Within DFT (r2SCAN), a Zn atom (neighbours O at 1.86, 1.92, 2.06 and 2.08 Å; nearest metal Ga at 2.83 Å; 4.13 Å from the defect) at interstitial H (charge 0; as H on metal; nearest metals In at 2.0 Å, Ga at 2.1 Å, Ga at 2.7 Å, Ga at 2.7 Å and In at 2.8 Å) in amorphous InGaZnO4 (cooled at 3 K/ps) (remark: a learned potential made the glass; the structure isn't a minimum in HSE06; the isotropic part lacks core polarization; this form is never the stable one in HSE06) is found to have a contact hyperfine coupling to the Zn-67 nucleus of -1.4 MHz, a ⁶⁷Zn hyperfine principal value (smallest in magnitude) of 0.4 MHz, a ⁶⁷Zn hyperfine principal value (intermediate in magnitude) of -1.6 MHz and a ⁶⁷Zn HFC tensor principal value of greatest magnitude of -3.1 MHz.
Within LAK on r2SCAN geometries, a Zn atom (neighbours O at 1.90, 1.91, 2.04 and 2.06 Å; nearest metal Zn at 2.65 Å; 3.97 Å from the defect) at an O vacancy holding one H (charge 0; as H on metal; the missing O was bonded to 2 Ga and 2 Zn; nearest metals Ga at 1.8 Å, Zn at 2.6 Å, Zn at 2.8 Å, Zn at 3.3 Å and Ga at 3.4 Å) in amorphous GaZnO_x (Ga/Zn = 1/2) (remark: not checked against measurements; a learned potential made the glass; the isotropic part lacks core polarization; this form is never the stable one in HSE06) is found to have a contact hyperfine coupling to the Zn-67 nucleus of 5.7 MHz, a ⁶⁷Zn hyperfine principal value (smallest in magnitude) of 5.0 MHz, a ⁶⁷Zn hyperfine principal value (intermediate in magnitude) of 5.1 MHz and a ⁶⁷Zn HFC tensor principal value of greatest magnitude of 6.9 MHz.
A Zn atom (neighbours O at 1.88, 1.93 and 1.94 Å; nearest metal In at 3.00 Å; 2.14 Å from the defect) at an O vacancy (charge +1; the missing O was bonded to 3 In and 1 Zn; nearest metals In at 2.0 Å, Zn at 2.1 Å, In at 2.2 Å, In at 2.6 Å and Zn at 3.6 Å) in amorphous In-Ga-Zn oxide (In:Ga:Zn = 2:1:2) was studied in LAK on r2SCAN geometries (remark: not checked against measurements; a learned potential made the glass; the isotropic part lacks core polarization; this form is never the stable one in HSE06), where its contact hyperfine coupling to the Zn-67 nucleus equals 6.4 MHz, its ⁶⁷Zn hyperfine principal value (smallest in magnitude) equals 2.5 MHz, its ⁶⁷Zn hyperfine principal value (intermediate in magnitude) equals 4.6 MHz and its ⁶⁷Zn HFC tensor principal value of greatest magnitude equals 12.0 MHz.
A Zn atom (neighbours O at 1.92, 1.92 and 2.00 Å; nearest metal Ga at 2.68 Å; 1.82 Å from the defect) at an O vacancy (charge +1; the missing O was bonded to 1 Ga and 2 Zn; nearest metals Ga at 1.6 Å, Zn at 1.8 Å, Zn at 2.3 Å, Ga at 3.1 Å and Ga at 3.5 Å) in amorphous GaZnO_x (Ga/Zn = 1/1) was studied in HSE06 on r2SCAN geometries (remark: not checked against measurements; a learned potential made the glass; the isotropic part lacks core polarization; this form is never the stable one in HSE06), where its contact hyperfine coupling to the Zn-67 nucleus equals 85.0 MHz, its ⁶⁷Zn hyperfine principal value (smallest in magnitude) equals 73.0 MHz, its ⁶⁷Zn hyperfine principal value (intermediate in magnitude) equals 78.0 MHz and its ⁶⁷Zn HFC tensor principal value of greatest magnitude equals 103 MHz.
A Zn atom (neighbours O at 2.00, 2.01 and 2.03 Å; nearest metal Zn at 2.83 Å; 2.19 Å from the defect) at an O vacancy holding one H (charge 0; as H on metal; the missing O was bonded to 1 Ga and 3 Zn; nearest metals Zn at 1.8 Å, Ga at 1.9 Å, Zn at 2.2 Å, Zn at 2.7 Å and Zn at 3.5 Å) in non-crystalline In–Ga–Zn oxide with [In]:[Ga]:[Zn] = 1:3:6 was studied in DFT (r2SCAN) (remark: not checked against measurements; a learned potential made the glass; it may ionize in a larger cell; the isotropic part lacks core polarization; this form is never the stable one in HSE06), where its contact hyperfine coupling to the Zn-67 nucleus equals 137 MHz, its ⁶⁷Zn hyperfine principal value (smallest in magnitude) equals 132 MHz, its ⁶⁷Zn hyperfine principal value (intermediate in magnitude) equals 134 MHz and its ⁶⁷Zn HFC tensor principal value of greatest magnitude equals 146 MHz.
Within HSE06 on r2SCAN geometries, a Zn atom (neighbours O at 1.96, 1.98, 2.01 and 2.12 Å; H at 1.76 Å; nearest metal Zn at 2.68 Å; 1.76 Å from the defect) at interstitial H (charge 0; as H on metal; nearest metals Zn at 1.7 Å, Zn at 1.8 Å, Zn at 2.9 Å, Zn at 3.2 Å and Zn at 3.2 Å) in amorphous In-Zn oxide (In:Zn = 1:5) (remark: a learned potential made the glass; the isotropic part lacks core polarization; this form is never the stable one in HSE06) is found to have a contact hyperfine coupling to the Zn-67 nucleus of -47.5 MHz, a ⁶⁷Zn hyperfine principal value (smallest in magnitude) of -36.0 MHz, a ⁶⁷Zn hyperfine principal value (intermediate in magnitude) of -44.1 MHz and a ⁶⁷Zn HFC tensor principal value of greatest magnitude of -62.4 MHz.
A Zn atom (neighbours O at 1.88, 1.95, 1.97 and 2.08 Å; nearest metal Zn at 2.70 Å; 4.21 Å from the defect) at interstitial H (charge 0; as H on metal; nearest metals Zn at 1.8 Å, Zn at 1.8 Å, Zn at 2.6 Å, Zn at 2.7 Å and Zn at 3.1 Å) in amorphous GaZnO_x (Ga/Zn = 1/5) was studied in DFT (r2SCAN) (remark: a learned potential made the glass; the structure isn't a minimum in HSE06; the isotropic part lacks core polarization; this form is never the stable one in HSE06), where its contact hyperfine coupling to the Zn-67 nucleus equals -8.5 MHz, its ⁶⁷Zn hyperfine principal value (smallest in magnitude) equals -5.7 MHz, its ⁶⁷Zn hyperfine principal value (intermediate in magnitude) equals -9.5 MHz and its ⁶⁷Zn HFC tensor principal value of greatest magnitude equals -10.3 MHz.
A Zn atom (neighbours O at 1.96, 2.00, 2.02 and 2.06 Å; H at 1.80 Å; nearest metal In at 3.01 Å; 1.8 Å from the defect) at interstitial H (charge 0; as H on metal; nearest metals Zn at 1.7 Å, Zn at 1.8 Å, Zn at 2.9 Å, In at 3.1 Å and Zn at 3.2 Å) in amorphous InZnO_x (In/Zn = 1/2) was studied in DFT (r2SCAN) (remark: a learned potential made the glass; the isotropic part lacks core polarization; this form is never the stable one in HSE06), where its contact hyperfine coupling to the Zn-67 nucleus equals -34.3 MHz, its ⁶⁷Zn hyperfine principal value (smallest in magnitude) equals -27.4 MHz, its ⁶⁷Zn hyperfine principal value (intermediate in magnitude) equals -28.6 MHz and its ⁶⁷Zn HFC tensor principal value of greatest magnitude equals -46.9 MHz.
Within HSE06 on r2SCAN geometries, a Zn atom (neighbours O at 2.04, 2.10, 2.14 and 2.16 Å; H at 1.70 Å; nearest metal Zn at 2.76 Å; 1.7 Å from the defect) at an O vacancy holding one H (charge 0; as H on metal; the missing O was bonded to 2 In and 1 Zn; nearest metals In at 2.0 Å, In at 2.0 Å, Zn at 3.0 Å, Zn at 3.3 Å and In at 3.7 Å) in amorphous In-Zn oxide (In:Zn = 2:1) (remark: not checked against measurements; a learned potential made the glass; it may ionize in a larger cell; the isotropic part lacks core polarization; this form is never the stable one in HSE06) is found to have a contact hyperfine coupling to the Zn-67 nucleus of 16.8 MHz, a ⁶⁷Zn hyperfine principal value (smallest in magnitude) of 15.6 MHz, a ⁶⁷Zn hyperfine principal value (intermediate in magnitude) of 15.9 MHz and a ⁶⁷Zn HFC tensor principal value of greatest magnitude of 19.0 MHz.
Within DFT (r2SCAN), a Zn atom (neighbours O at 1.86, 1.94 and 2.24 Å; H at 1.69 Å; nearest metal Ga at 2.77 Å; 1.69 Å from the defect) at an O vacancy holding one H (charge 0; as H on metal; the missing O was bonded to 1 In and 3 Zn; nearest metals Zn at 1.7 Å, In at 1.9 Å, Zn at 2.1 Å, Zn at 2.6 Å and Zn at 3.5 Å) in non-crystalline In–Ga–Zn oxide with [In]:[Ga]:[Zn] = 1:1:2 (remark: not checked against measurements; a learned potential made the glass; it may ionize in a larger cell; the isotropic part lacks core polarization; this form is never the stable one in HSE06) is found to have a contact hyperfine coupling to the Zn-67 nucleus of -18.0 MHz, a ⁶⁷Zn hyperfine principal value (smallest in magnitude) of -12.7 MHz, a ⁶⁷Zn hyperfine principal value (intermediate in magnitude) of -18.3 MHz and a ⁶⁷Zn HFC tensor principal value of greatest magnitude of -22.9 MHz.
Within LAK on r2SCAN geometries, a Zn atom (neighbours O at 1.96, 1.97, 1.98 and 2.11 Å; H at 1.74 Å; nearest metal Zn at 2.90 Å; 1.74 Å from the defect) at interstitial H (charge 0; as H on metal; nearest metals Zn at 1.7 Å, In at 2.5 Å, Zn at 3.1 Å, In at 3.1 Å and In at 3.3 Å) in non-crystalline In–Ga–Zn oxide with [In]:[Ga]:[Zn] = 5:1:6 (remark: a learned potential made the glass; the structure isn't a minimum in HSE06; the isotropic part lacks core polarization; this form is never the stable one in HSE06) is found to have a contact hyperfine coupling to the Zn-67 nucleus of -82.0 MHz, a ⁶⁷Zn hyperfine principal value (smallest in magnitude) of -71.0 MHz, a ⁶⁷Zn hyperfine principal value (intermediate in magnitude) of -76.0 MHz and a ⁶⁷Zn HFC tensor principal value of greatest magnitude of -101 MHz.
A Zn atom (neighbours O at 1.92, 1.93, 1.97 and 2.13 Å; nearest metal Zn at 3.09 Å; 2.26 Å from the defect) at interstitial H (charge 0; as H on metal; nearest metals Zn at 1.8 Å, Zn at 2.3 Å, Zn at 2.3 Å, Ga at 2.3 Å and Ga at 2.5 Å) in non-crystalline In–Ga–Zn oxide with [In]:[Ga]:[Zn] = 4:1:1 was studied in HSE06 on r2SCAN geometries (remark: a learned potential made the glass; the structure isn't a minimum in HSE06; the isotropic part lacks core polarization; this form is never the stable one in HSE06), where its contact hyperfine coupling to the Zn-67 nucleus equals -13.2 MHz, its ⁶⁷Zn hyperfine principal value (smallest in magnitude) equals -12.2 MHz, its ⁶⁷Zn hyperfine principal value (intermediate in magnitude) equals -13.5 MHz and its ⁶⁷Zn HFC tensor principal value of greatest magnitude equals -13.9 MHz.